When a CuInP2S6-type monolayer of CuYP2S6 (in a form with no polar shift, on its own relaxed lattice) is calculated with LDA (remark: not checked against measurements), the E − E_polar is 131.63 meV per 10-atom cell.

When CuYP₂Se₆ monolayer, CuInP₂S₆ structure type (in a form with the mobile ion in the middle plane, moved towards the other metal, on the polar form's lattice) is calculated with r²SCAN+rVV10 (remark: not checked against measurements), the E − E_polar is -3.58 meV per 10-atom cell.